Simulation summary

the MgCu₂GeSe₄ (101) surface [I4̄2m] (outermost layer half a layer of Mg, subsurface Se) was studied in r²SCAN, where its surface energy γ equals 0.6 J m⁻².
A Mg atom occupying a Hf lattice site paired with a Ca atom occupying a Hf lattice site in monoclinic HfO₂ was studied in PBE0 (remark: Ca_Hf–Mg_Hf(-4) may not be converged), where its binding energy of the complex for (Ca(Hf)-Mg(Hf))⁴⁻ from Ca(Hf)²⁻ + Mg(Hf)²⁻ (positive = bound) equals -0.68 eV.
YMo6Te8 [R-3] was studied in r2SCAN+rVV10, where its atomic volume equals 24 Å³ per atom.
the half-Heusler AlLiSi (100) surface (outermost layer half a layer of Si, subsurface LiAl, from the bulk band edges) was studied in r²SCAN, where its VBM depth below vacuum equals 4.8 eV.
Within r2SCAN with HSE06 band edges, a vacancy on the Cs sublattice in CsN₂H₅ [Pnma] (remark: further charges may be stable) is found to have a (0/-) acceptor level above the valence band of 1.65 eV and a (0/-) acceptor level below the conduction band of 2.28 eV.
Within r2SCAN+rVV10 with HSE06 band edges, a Cu atom occupying a Mg lattice site in NiAs-type MgTe (in the growth regime where the defect forms most readily) (remark: further charges may be stable) is found to have a formation energy in the 0 charge state with the Fermi level at the valence band maximum of 0.97 eV and a formation energy in the -1 charge state with the Fermi level at the valence band maximum of 1.66 eV.
Within r2SCAN with HSE06 band edges, La on Ca's site in SrCa(CO3)2 [Pmc21] (in the growth that favours it most) (remark: further charges may be stable) is found to have a formation energy with the Fermi level at midgap of 0.67 eV.
Within r2SCAN+rVV10 with HSE06 band edges, As on Se's site in Ga2SbSe4 [P4/nnc] (in the growth that favours it most) is found to have a formation energy in the -1 charge state with the Fermi level at the valence band maximum of 1.61 eV.
parawollastonite (CaSiO₃) [P2₁/c] was studied in r2SCAN with HSE06 band edges (remark: only lower bounds), where its p-type limit of EF − EV equals 1.03 eV.
the K₂Cu₃Se₄O₁₂ (010) surface [P1̄] (outermost layer K, subsurface O, from the bulk band edges) was studied in HSE, where its VBM depth below vacuum equals 6.4 eV.
Within r2SCAN+rVV10 with HSE06 band edges, a H interstitial in potassium zinc arsenide (K₄ZnAs₂) [R3̄m] (in the growth regime where the defect forms most readily) (remark: further charges may be stable) is found to have a formation energy with the Fermi level at midgap of 1.13 eV.
Within CCSD(T) embedded in RPA+, H migration by the interstitial mechanism in BN (zinc-blende, charge -1) (remark: this method missed its lab check) is found to have a migration energy for three-dimensional diffusion of 1.42 eV.
Within r2SCAN+rVV10 with HSE06 band edges, interstitial H in Ba5Se4S [Immm] (in the growth that favours it most) is found to have a formation energy with the Fermi level at midgap of 1.34 eV.
A H interstitial in bixbyite In₂O₃ [Ia3̄] was studied in HSE (remark: shallow levels aren't counted), where its only thermodynamically stable charge state equals 1 e.
the beta-SnSe (010) surface [Cmcm] (outermost layer Sn, subsurface Se) was studied in r2SCAN+rVV10, where its calculated Eg(surface) equals 0.29 eV.
A neutral vacancy on the As sublattice in calcium nickel arsenide (CaNi₂As₂) [I4/mmm] (As-rich limit) was studied in r²SCAN, where its energy of formation equals 2.5 eV.